crystal; system; functional; remark; result
clean α-Al2O3(0001); "surface Al atom (bonded to 3 O, and to Cl of the adsorbate; 0.4 Å above the adsorbate-free surface's top heavy atom) beside reacted BCl3 (split into BCl2 (on Al and O) and Cl (on Al)), adsorbed at an areal density of 0.73/nm²"; r²SCAN ΔSCF on r²SCAN+rVV10 geometries; "its lab check passed, but had no case like this; other products may be lower"; "aluminum 2p3/2 core-electron binding energy shift (ΔCEBE) from the same level in the substrate 0.77 eV; initial-state component of the Al 2p3/2 binding energy shift with respect to the substrate line 0.48 eV; relaxation contribution to the Al 2p3/2 chemical shift with respect to the substrate peak 0.29 eV"
bare NiAl(110); "surface Al atom (bonded to 6 Ni and 4 Al, and to Br of the adsorbate; 0.1 Å above the adsorbate-free surface's top heavy atom; one of 2 alike) beside reacted SiBr4 (split into Br3Si (on Al and Ni) and Br (on Al and Ni)), coverage 1.08 per nm²"; r²SCAN ΔSCF on r²SCAN+rVV10 geometries; "its lab check passed, but had no case like this; other products may be lower"; "aluminum 2p3/2 core-electron binding energy shift (ΔCEBE) from the same level in the substrate 0.33 eV; initial-state component of the Al 2p3/2 binding energy shift with respect to the substrate line 0.56 eV; relaxation contribution to the Al 2p3/2 chemical shift with respect to the substrate peak -0.23 eV"
OH-terminated amorphous HfO2 (6.7 OH nm⁻²); Al atom (bonded to O and 2 C, and to O of the surface) of intact adsorbed AlMe2(OiPr), adsorbed at an areal density of 0.84/nm²; PBEsol ΔSCF on r²SCAN+rVV10 geometries; "not checked against measurements; one small patch, and a learned potential made the glass"; ΔEb(Al 2p3/2) relative to the Al site with bonds to O and 2 C in an isolated Me2Al(OiPr) molecule -2.07 eV
clean RuAl(110) surface; "surface Al atom (bonded to 6 Ru and 4 Al, and to Ga of the adsorbate; 0.1 Å below the adsorbate-free surface's top heavy atom) beside intact adsorbed GaEt3, adsorbed at an areal density of 1.00/nm²"; RPBE ΔSCF on r²SCAN+rVV10 geometries; "its lab check passed, but had no case like this; partly dissociated, with a bond stretched by over 18%; at best metastable, as a reacted form is lower"; aluminum 2p3/2 core-electron binding energy shift (ΔCEBE) from the same level in the substrate 0.18 eV
bare AlN(10-10); "surface Al atom (bonded to 3 N, and to Cl of the adsorbate; 0.1 Å above the adsorbate-free surface's top heavy atom) beside reacted BCl3 (split into BCl2 (on Al and N) and Cl (on Al)), coverage 1.08 per nm²"; PBEsol ΔSCF on r²SCAN+rVV10 geometries; "its lab check passed, but had no case like this; other products may be lower"; aluminum 2p3/2 core-electron binding energy shift (ΔCEBE) from the same level in the substrate 0.14 eV
bare CoSi2(111), ending in a Si-Co-Si trilayer; Al atom (bonded to 2 C and Cl, and to Co of the surface) of intact adsorbed AlMe2Cl, coverage 0.91 per nm²; RPBE ΔSCF on r²SCAN+rVV10 geometries; "not checked against measurements; at best metastable, as a reacted form is lower"; Al 2p3/2 XPS chemical shift vs. gas-phase Al(CH3)2Cl (its Al bonded to 2 C and Cl), corrected by adding the work function of the surface without the adsorbate -2.75 eV
β-Si3N4(0001) with 6.0 NH2 and 6.0 NH per nm²; Al atom (bonded to H and 2 C, and to N of the surface) of intact adsorbed AlHMe2, coverage 0.67 per nm²; HSE06 ΔSCF on r²SCAN+rVV10 geometries; not checked against measurements; core-level Al 2p3/2 binding-energy shift (relative to Al bonded to H and 2 C in gaseous AlHMe2) -3.52 eV
Si(100)-(2×1):Cl with Cl–Si–Si–Cl dimers; "Al atom (in C4H10Al; bonded to 2 C, and to Cl of the surface) of reacted AlEt3 (split into C4H10AlCl (with Cl from the slab, with no bond to the surface) and C2H5 (on Si)), adsorbed at an areal density of 0.85/nm²"; HSE06 ΔSCF on r²SCAN+rVV10 geometries; "not checked against measurements; other products may be lower"; XPS chemical shift of Al 2p3/2 relative to aluminum bonded to 3 C in gaseous triethylaluminum (TEA) -0.08 eV
OH-terminated amorphous InGaZnO4 (6.9 OH nm⁻²); "Al atom (in CH3Al; bonded to C, and to 3 O of the surface) of the adsorbed product of the step O-H* + O-AlMe2* → (O)2AlMe* + CH4 (earlier: AlMe3 monomer binds at O-H and loses Me as CH4), adsorbed at an areal density of 0.86/nm²"; PBEsol ΔSCF on r²SCAN+rVV10 geometries; "not checked against measurements; one small patch, and a learned potential made the glass; the surface is metastable, as it has a lower form; the product may have lower forms"; Al 2p3/2 binding energy shift relative to Al bonded to 3 C in gas-phase trimethylaluminum -1.28 eV
uncovered (111) face of copper; Al atom (bonded to F and 2 C, and to 2 Cu of the surface) of intact adsorbed AlMe2F, adsorbed at an areal density of 1.14/nm²; PBEsol ΔSCF on r²SCAN+rVV10 geometries; not checked against measurements; core-level Al 2p3/2 binding-energy shift (relative to Al bonded to F and 2 C in gaseous AlMe2F, after adding the adsorbate-free surface's work function) -2.98 eV
bare Mo(110); "Al atom (in C4H10AlO; bonded to O and C, and to 2 Mo of the surface) of reacted AlMe2(OiPr) (split into C4H10AlO (on Mo) and CH3 (on Mo)), coverage 0.89 per nm²"; RPBE ΔSCF on r²SCAN+rVV10 geometries; "not checked against measurements; other products may be lower"; core-level Al 2p3/2 binding-energy shift (relative to Al bonded to O and 2 C in gaseous AlMe2(OiPr), after adding the adsorbate-free surface's work function) -2.30 eV